Simulation summary

LDA predicts that the Ga2NbTi(110) surface [Pmmm] (6.8 Å slab) has a specific surface energy of 1.86 J m⁻². PET-OMAD-S (machine-learned potential) gives the BrCa2Cl3(11-20) surface [P-6m2] (11.8 Å slab) a specific surface energy of 0.12 J m⁻². PBE+D3(BJ) gives the AgAl3Cu(11-20) surface [P3m1] (6.3 Å slab) a specific surface energy of 1.25 J m⁻². SevenNet-l3i5 (machine-learned potential) predicts that the (10-10) surface of FeSi [P63/mmc] (4.8 Å film) has a specific surface energy of 1.81 J m⁻². PBEsol predicts that the rock-salt scandium monophosphide(110) surface (11.3 Å slab) (remark: doubtful: it includes the strain energy of another functional's geometry) has a specific surface energy of 1.70 J m⁻². PBEsol predicts that the (11-20) surface of TiNi3Al2 [P-3m1] (6.1 Å film) has a specific surface energy of 1.95 J m⁻². PBE predicts that the (10-10) surface of wurtzite ZnSe [P63mc] (14.0 Å film) has a specific surface energy of 0.28 J m⁻². When ZnSe (F-43m) is measured, the surface energy is 0.6 J/m² ((110) face, fracture energy, fracture experiments). vdW-DF-C09 gives the MoSi6W2(001) surface [C222] (19.8 Å slab) (remark: doubtful: it includes the strain energy of another functional's geometry) a specific surface energy of 2.51 J m⁻². PBE gives the CNNbTa(11-20) surface [R3m] (6.3 Å slab) (remark: doubtful: it includes the strain energy of another functional's geometry) a specific surface energy of 2.81 J m⁻². PBEsol predicts that the C3Ta2V(010) surface [C2/c] (4.6 Å slab) has a specific surface energy of 3.48 J m⁻². PBE predicts that the (010) surface of Cs4NF [C2/m] (9.0 Å film) has a specific surface energy of 0.09 J m⁻². EAM (force field) predicts that the AgAl(11-20) surface [R-3m] (8.7 Å slab) has a specific surface energy of 1.12 J m⁻². PBEsol gives the NiPdSi2(110) surface [Pmm2] (6.8 Å slab) a specific surface energy of 1.07 J m⁻². PET-OMat-S (machine-learned potential) gives the CoPdSi2(001) surface [P21] (9.2 Å slab) a specific surface energy of 1.10 J m⁻². r2SCAN predicts that the Ag2In5(100) surface [C2/m] (10.0 Å slab) (remark: doubtful: the cells may differ in a second way, such as a distortion that only some of them made, so their differences needn't come from the stated change) has a specific surface energy of 0.43 J m⁻². LDA gives the CuZn(11-20) surface [R-3m] (5.2 Å slab) a specific surface energy of 1.60 J m⁻². LDA gives the (11-20) surface of B2AsSb [R3m] (3.5 Å film) a specific surface energy of 1.18 J m⁻². PET-MAD-S 1.6 (machine-learned potential) gives the MoSi2Ti(100) surface [Pmn21] (7.9 Å slab) a specific surface energy of 1.91 J m⁻². BLYP predicts that the anti-CdCl2-type dicesium oxide(11-20) surface (10.3 Å slab) has a specific surface energy of 0.21 J m⁻². PET-OMat-S (machine-learned potential) predicts that the (010) surface of HfZrO4 [Cmmm] (6.9 Å film) has a specific surface energy of 0.72 J m⁻². LDA predicts that the CdHgTe3Zn(010) surface [Imm2] (6.7 Å slab) (remark: doubtful: it includes the strain energy of another functional's geometry) has a specific surface energy of 0.34 J m⁻². PBEsol predicts that the CoFe4(0001) surface [R-3m] (12.3 Å slab) (remark: doubtful: it includes the strain energy of another functional's geometry) has a specific surface energy of 3.22 J m⁻². PBE gives the layered LiMoO2(11-20) surface [R-3m] (4.1 Å slab) (remark: doubtful: it includes the strain energy of another functional's geometry) a specific surface energy of 1.63 J m⁻². PBEsol predicts that the C2SiZr(10-10) surface [P63mc] (5.7 Å slab) has a specific surface energy of 1.43 J m⁻². PBEsol gives the CsCl-type caesium bromide(110) surface (15.0 Å slab) a specific surface energy of 0.15 J m⁻². PW91 predicts that the Ga2NP(11-20) surface [P3m1] (3.6 Å slab) (remark: doubtful: it includes the strain energy of another functional's geometry) has a specific surface energy of 0.48 J m⁻². PBEsol gives the (100) surface of LiBeAs [P4/nmm] (11.3 Å film) (remark: doubtful: it includes the strain energy of another functional's geometry) a specific surface energy of 0.69 J m⁻². PBE predicts that the (0001) surface of WMo3 [R-3m] (4.5 Å film) (remark: doubtful: it includes the strain energy of another functional's geometry) has a specific surface energy of 3.15 J m⁻². PBEsol gives the wurtzite aluminum monophosphide(10-10) surface [P63mc] (10.0 Å slab) a specific surface energy of 0.87 J m⁻². PBE+D3(BJ) predicts that the α-quartz germanium(IV) oxide(0001) surface (11.6 Å slab) has a specific surface energy of 0.77 J m⁻². PW91 gives the indium metal(10-11) surface [R-3m] (14.4 Å slab) (remark: doubtful: it includes the strain energy of another functional's geometry) a specific surface energy of 0.30 J m⁻². As measured, In (I4/mmm) has a mean surface energy of 0.6 J/m². PBE+D3(BJ) gives the (110) surface of CsKO [F-43m] (9.3 Å film) (remark: doubtful: it includes the strain energy of another functional's geometry) a specific surface energy of 0.21 J m⁻².